When Sn2Rh (Fm-3m) is calculated with r2SCAN+rVV10, the formation energy is -0.43 eV/atom.
We ran HSE06 on Cd2GaAlZn4Ba2 (Amm2) and found that its formation energy is -0.24 eV/atom.
We ran HSE06 on CaZnGe (P4/nmm) and found that its formation energy is -0.52 eV/atom.
We ran LDA on RuSe2 (Pa-3) (remark: doubtful: it includes the strain energy of another functional's geometry) and found that its formation energy is -0.49 eV/atom. As measured, it has a formation enthalpy of -38.6 kcal/mol, or -0.558 eV/atom (298 K).
When SnMg2O4 (Pbam) is calculated with r2SCAN+D3(BJ), the formation energy is -2.52 eV/atom.
When AlCoRuHf (F-43m) is calculated with PET-OMat-S (machine-learned potential), the formation energy is -0.68 eV/atom.
When Ca5Bi2O2 (P4/mmm) is calculated with MS1, the formation energy is -1.82 eV/atom.
We ran r²SCAN on GaNi4Sc (F-43m) and found that its formation energy is -0.42 eV/atom.
We ran LDA on SnCuLi2 (F-43m) (remark: doubtful: it includes the strain energy of another functional's geometry) and found that its formation energy is -0.37 eV/atom.
When Ti4CN2 (I4/mmm) is calculated with HSE06, the formation energy is -1.43 eV/atom.
When Au3AgCs6I2 (I4mm) is calculated with MACE-MPA-0+D3(BJ) (machine-learned potential), the formation energy is -0.70 eV/atom.
We ran r2SCAN+D3(BJ) on ErHBr2 (P63/mmc) and found that its formation energy is -1.70 eV/atom.